Simulation summary

crystal, space group, case, theory, remark, result
Na3Cl2I, P-3m1, "(10-10) surface, slab thickness = 11.0 Å", GGA-PBEsol, -, computed band gap 3.14 eV
perovskite MgKF3, -, "Hg dopant on a K site, 1/7 substitution", HSE06@PBE, -, computed widest gap near the Fermi level 4.651 eV; computed gap between filled and empty levels 1.328 eV; net spin moment of the cell 1 μB; largest spin moment on one atom 0.437 μB
As2Se3, C2/m, "freestanding sheet, 2 ML", PBE+D3(BJ), -, mean distance to the nearest neighbour 2.531 Å; height between the outermost atoms 12.43 Å; mean spacing of the layers 6.618 Å
PtSnS2Se2, Pm, "freestanding sheet, 3 ML", r²SCAN, doubtful, ionization energy 6.22 eV
MnP-type PdSi, Pnma, "(010) surface, slab thickness = 8.6 Å", GGA-PBEsol, -, work function 4.78 eV
Hf3TiO8, I-42m, "neutral O vacancy (3-fold site), 24-atom cell", HSE03, -, computed widest gap near the Fermi level 2.948 eV; computed gap between filled and empty levels 1.091 eV
Rb2O6IBr, R3m, -, r²SCAN, -, density 4.260 g/cm³; mean distance to the nearest neighbour 2.006 Å; lattice constant a 6.318 Å; lattice constant c 16.02 Å; mean distance from Br to its 3 nearest neighbours 1.670 Å; mean distance from I to its 3 nearest neighbours 1.809 Å
WNbSi4, P21/m, "(010) surface, slab thickness = 6.9 Å", GGA-PBEsol, -, surface energy 2.38 J/m2
GaAlInSc2N5, Cm, -, GGA-PBE, -, volume 11.0 Å³/atom
Al8P3As5, Pm, "neutral As monovacancy (site 2 of 5), cell size N_atoms = 32", PBEsol+D3(BJ), -, computed widest gap near the Fermi level 0.402 eV; computed gap between filled and empty levels 0.000 eV
BaTe3, P-421m, "(100) surface, 7.9 Å film", GGA-PBEsol, -, ionization energy 5.21 eV
TiNiSi2, P4/mmm, "neutral Ti vacancy, 32-atom cell, from the pure elements", GGA-PBEsol, -, defect formation energy 1.75 eV